Simulation summary

| Formula | System | Method | Remark | Result |
|---|---|---|---|---|
| H/Ge(100)-(2×1) at 1 ML coverage (one H on each dimerized Ge) | band of the symmetric N-C stretch of CH3 bonded to N (mixed with the rock of CH3 bonded to N; 3 modes per cell) at the reacting site after the step Ge-H* + Hf(NMe2)4 → Ge-Hf(NMe2)3* + HNMe2, cell area 1.3 nm² | PBEsol | not checked against measurements; the product may have lower forms | infrared intensity (per cell, field normal to the surface) 16 km/mol |
| SiO2(101) (α-cristobalite, 4.9 single silanols/nm²) | band of the symmetric C-H stretch of CH3 bonded to In (2 modes per cell) at the reacting site after the step O-H* + InMe3 → O-InMe2* + CH4, cell area 1.6 nm² | rev-vdW-DF2 | not checked against measurements; the product may have lower forms | infrared intensity (per cell, field normal to the surface) 2.7 km/mol |
| Si(001)-2×1 with all other surface sites capped by H | band of the Si-Cl stretch of Cl bonded to Si (mixed with the motion of the slab's own bonds; one mode per cell) at the reacting site after the step BCl3(g) → BCl2* + Cl* (at the two atoms of one dimer (bare Si and bare Si)), cell area 2.4 nm² | PBEsol | not checked against measurements; the product may have lower forms; rough, from few k-points | infrared intensity (per cell, summed over both in-plane directions) 17 km/mol |
| (0001) surface of β-Si3N4 bearing 6.0 NH2 and 6.0 NH per square nanometer | band of the N-H stretch of weakly hydrogen-bonded NH bonded to two Si (one mode per cell) at the reacting site before the step N-H* + Hf(NEtMe)4 → N-Hf(NEtMe)3* + HNEtMe, cell area 1.5 nm² | PBEsol | not checked against measurements | infrared intensity (per cell, field normal to the surface) 18 km/mol |